Calculated properties

r2SCAN predicts that tetragonal V4SiAs2 (I4/mcm, No. 140) has a shear modulus of 92.3 GPa, a Young's modulus of 216 GPa, a Poisson ratio of 0.17, a density of 6.15 g/cm³, a hydrostatic bulk modulus of 110 GPa and a universal anisotropy index of 0.18. r2SCAN gives tetragonal Zn2Pt2Y (I4/mmm, No. 139) a shear modulus of 30.3 GPa, a Young's modulus of 84.3 GPa, a Poisson ratio of 0.39, a density of 11.2 g/cm³, a hydrostatic bulk modulus of 125 GPa and a universal anisotropy index of 0.29. r2SCAN predicts that rhombohedral RuSr4O6 (R-3c, No. 167) has a shear modulus of 55.8 GPa, a Young's modulus of 142 GPa, a Poisson ratio of 0.28, a density of 5.59 g/cm³, a hydrostatic bulk modulus of 105 GPa and a universal anisotropy index of 0.20. r2SCAN+rVV10 gives monoclinic Pt2GeO6 (C2/m, No. 12) a shear modulus of 57.0 GPa, a Young's modulus of 142 GPa, a Poisson ratio of 0.24, a density of 9.02 g/cm³, a hydrostatic bulk modulus of 53.3 GPa and a universal anisotropy index of 9.4. r2SCAN predicts that tetragonal Al4Ga3PdCa2 (P-4m2, No. 115) has a shear modulus of 36.2 GPa, a Young's modulus of 93.1 GPa, a Poisson ratio of 0.28, a density of 4.30 g/cm³, a hydrostatic bulk modulus of 71.6 GPa and a universal anisotropy index of 0.04. r2SCAN+rVV10 gives monoclinic AmCrO6 (C2, No. 5) a shear modulus of 23.0 GPa, a Young's modulus of 56.6 GPa, a Poisson ratio of 0.23, a density of 5.97 g/cm³, a hydrostatic bulk modulus of 20.5 GPa and a universal anisotropy index of 3.9. r2SCAN predicts that orthorhombic Ta3La2O8S2 (Pnnm, No. 58) has a shear modulus of 70.1 GPa, a Young's modulus of 182 GPa, a Poisson ratio of 0.30, a density of 7.51 g/cm³, a hydrostatic bulk modulus of 145 GPa and a universal anisotropy index of 0.55. r2SCAN predicts that MgAu8In2 (Immm) has a shear modulus of 18.4 GPa, a Young's modulus of 52.4 GPa, a Poisson ratio of 0.42, a density of 14.6 g/cm³, a hydrostatic bulk modulus of 115 GPa and a universal anisotropy index of 1.0. r2SCAN gives orthorhombic MgCa2S3 (Immm, No. 71) a shear modulus of 44.3 GPa, a Young's modulus of 109 GPa, a Poisson ratio of 0.22, a density of 2.61 g/cm³, a hydrostatic bulk modulus of 65.7 GPa and a universal anisotropy index of 0.07. r2SCAN gives PrCoGa (Pnma) a shear modulus of 44.0 GPa, a Young's modulus of 109 GPa, a Poisson ratio of 0.24, a density of 7.52 g/cm³, a hydrostatic bulk modulus of 69.3 GPa and a universal anisotropy index of 0.15. r2SCAN predicts that monoclinic GaIn2Ag8 (C2/m, No. 12) has a shear modulus of 19.7 GPa, a Young's modulus of 55.2 GPa, a Poisson ratio of 0.40, a density of 9.73 g/cm³, a hydrostatic bulk modulus of 90.5 GPa and a universal anisotropy index of 4.3. r2SCAN predicts that trigonal PuScSrO6 (P-31c, No. 163) has a shear modulus of 37.7 GPa, a Young's modulus of 98.8 GPa, a Poisson ratio of 0.31, a density of 5.73 g/cm³, a hydrostatic bulk modulus of 76.1 GPa and a universal anisotropy index of 1.1. r2SCAN+U+rVV10 gives triclinic CrAgF6 (P-1, No. 2) a shear modulus of 18.6 GPa, a Young's modulus of 48.4 GPa, a Poisson ratio of 0.30, a density of 4.59 g/cm³, a hydrostatic bulk modulus of 39.0 GPa and a universal anisotropy index of 5.0. r2SCAN+U predicts that rhombohedral Ti3VSb2P6O24 (R3, No. 146) has a shear modulus of 43.3 GPa, a Young's modulus of 108 GPa, a Poisson ratio of 0.25, a density of 3.47 g/cm³, a hydrostatic bulk modulus of 69.5 GPa and a universal anisotropy index of 0.25. r2SCAN predicts that rhombohedral RhYSi2 (R-3m, No. 166) has a shear modulus of 47.8 GPa, a Young's modulus of 128 GPa, a Poisson ratio of 0.34, a density of 5.87 g/cm³, a hydrostatic bulk modulus of 126 GPa and a universal anisotropy index of 3.9. r2SCAN predicts that Ag9Au2Sn (P4/mmm) has a shear modulus of 24.8 GPa, a Young's modulus of 69.0 GPa, a Poisson ratio of 0.39, a density of 11.5 g/cm³, a hydrostatic bulk modulus of 104 GPa and a universal anisotropy index of 1.3. r2SCAN predicts that tetragonal Ni2TbP2 (I4/mmm, No. 139) has a shear modulus of 92.8 GPa, a Young's modulus of 233 GPa, a Poisson ratio of 0.25, a density of 8.05 g/cm³, a hydrostatic bulk modulus of 158 GPa and a universal anisotropy index of 0.29. r2SCAN gives orthorhombic NbSc3 (Pmm2, No. 25) a shear modulus of 37.2 GPa, a Young's modulus of 96.2 GPa, a Poisson ratio of 0.29, a density of 4.23 g/cm³, a hydrostatic bulk modulus of 77.9 GPa and a universal anisotropy index of 0.06. r2SCAN gives Ni3PtSi4 (P21/m) a shear modulus of 91.2 GPa, a Young's modulus of 235 GPa, a Poisson ratio of 0.29, a density of 7.89 g/cm³, a hydrostatic bulk modulus of 183 GPa and a universal anisotropy index of 0.74. r2SCAN predicts that rhombohedral IrFe3Sc2 (R-3m, No. 166) has a shear modulus of 79.0 GPa, a Young's modulus of 200 GPa, a Poisson ratio of 0.27, a density of 8.15 g/cm³, a hydrostatic bulk modulus of 144 GPa and a universal anisotropy index of 0.28. r2SCAN+rVV10 gives HfZrSe4 (C2/m) a shear modulus of 17.5 GPa, a Young's modulus of 44.6 GPa, a Poisson ratio of 0.27, a density of 6.21 g/cm³, a hydrostatic bulk modulus of 26.6 GPa and a universal anisotropy index of 10. r2SCAN+rVV10 predicts that tetragonal Bi4PtMg10 (I4/m, No. 87) has a shear modulus of 25.5 GPa, a Young's modulus of 63.8 GPa, a Poisson ratio of 0.25, a density of 5.33 g/cm³, a hydrostatic bulk modulus of 42.6 GPa and a universal anisotropy index of 0.10. r2SCAN gives monoclinic Ni3Sr4C5 (C2/m, No. 12) a shear modulus of 29.5 GPa, a Young's modulus of 78.1 GPa, a Poisson ratio of 0.32, a density of 4.59 g/cm³, a hydrostatic bulk modulus of 73.5 GPa and a universal anisotropy index of 2.5. r2SCAN predicts that monoclinic Cu5LaBa2S6 (C2/m, No. 12) has a shear modulus of 30.6 GPa, a Young's modulus of 77.9 GPa, a Poisson ratio of 0.27, a density of 5.25 g/cm³, a hydrostatic bulk modulus of 56.2 GPa and a universal anisotropy index of 0.60.